DFT results

Within r2SCAN meta-GGA, the As_S defect (site 4 of 7) in W3NbS7Se (space group Cm) (1 out of 14) is found to have a density of states within about 0.4 eV of the Fermi level of 0.280 states/eV per atom.

Sn2Si3C4Ge (space group Imm2) was studied in SevenNet-0 (machine-learned potential), where its volume equals 14.3 Å³/atom.

Within SevenNet-0 (machine-learned potential), the Ir_Co defect (13-fold site) in Co2Ti3 (space group P4/mmm) (1 out of 16) is found to have a substitution energy of -0.85 eV.

Zn4BeS5 (space group R3m) was studied in r2SCAN meta-GGA, where its mean electron mass equals 0.22 m_e.

The neutral v_W defect (site 2 of 2) in W2Ta3N5 (space group Amm2) (supercell size: 50 atoms, reference: pure elements) was studied in PET-OMat-S (machine-learned potential), where its defect formation energy equals -1.09 eV.

Nb7Ta2 (space group C2/m) was studied in PBEsol+DMFT, where its largest lasting moment of a d shell in the paramagnet equals 0.164 μB, its largest instantaneous moment of a d shell equals 1.744 μB and its mass enhancement of the quasiparticles equals 1.094.

Within HSEsol, an atomically thin sheet of W2Nb2O11 (space group R-3m) (1 layer thick) is found to have a theoretical smallest direct gap of 3.778 eV.

Within DFT (PBEsol), a (100) film of Y2IrSi2 (about 13 Å thick (on the ordered crystal's own axes)) is found to have a density of states within about 0.2 eV of the Fermi level of 0.635 states/eV per atom.

The Ga_Sn defect (site 2 of 4) in Sn4GeSi7 (space group P1) (1 out of 12) was studied in DFT-LDA (remark: doubtful: it includes the strain energy of another functional's geometry), where its substitution energy equals -0.29 eV.

The (100) facet of Sn2Pt2NbSc (space group Pmn21) (4.4 Å thick film) was studied in rev-vdW-DF2 (remark: doubtful: it includes the strain energy of another functional's geometry), where its surface energy equals 1.62 J/m2.

Within HSE06 hybrid DFT, the Se_O defect in K2H6PbO6 (space group R-3) (1 out of 24) is found to have a theoretical widest gap near the Fermi level of 2.530 eV and a theoretical gap between filled and empty levels of 2.530 eV.

The (100) facet of BiMg8 (space group I4/mmm) (19.4 Å thick film) was studied in WC, where its work function equals 2.89 eV.